DFT results

the aqueous [Mg(HPO4)(H2O)5] complex (octahedral, singlet, ligand bound by 1 phosphoryl O, protonated at phosphoryl O; ligand, in any protonation state: phosphate) was studied in B3LYP-D4/C-PCM with no outer waters, where its distance from the most positive H to its bonded O atom equals 0.970 Å, its zero-point energy equals 394.4 kJ/mol and its CN_Mg equals 6.
Within B3LYP-D4/C-PCM with no outer waters, the aqueous [Hf(C2H3O2)2(OH)2(H2O)2] complex (pentagonal bipyramidal, singlet, ligand bound by 3 carboxyl O; ligand, in any protonation state: acetate) is found to have a distance from the most positive H to its bonded O atom of 0.971 Å, a zero-point energy of 459.4 kJ/mol and a CN_Hf of 7.
Within B3LYP-D4/C-PCM with no outer waters, [Ni(OH)(H2O)5]²⁺ in aqueous solution (six-coordinate octahedral, total spin 3/2) (remark: a ligand is largely a radical, so the oxidation state is only formal) is found to have a distance from the most positive H to its bonded O atom of 0.983 Å, a zero-point energy of 357.5 kJ/mol and a CN_Ni of 6.
[Co(C5H7O2)(H2O)4]²⁺ in aqueous solution (octahedral, quintet, ligand bound by 2 carbonyl O; ligand, in any protonation state: acetylacetonate) was studied in B3LYP-D4/C-PCM with no outer waters (remark: a ligand is largely a radical, so the oxidation state is only formal), where its distance from the most positive H to its bonded O atom equals 0.971 Å, its zero-point energy equals 546.4 kJ/mol and its CN_Co equals 6.